Calculated properties

## Ga2AlInO6 [R3]
PBEsol+D3 results
remark: doubtful: it includes the strain energy of another functional's geometry
energy of mixing ΔE_mix (reference states: GaAlO3 and GaInO3, both in space group R32): 0.950 meV atom⁻¹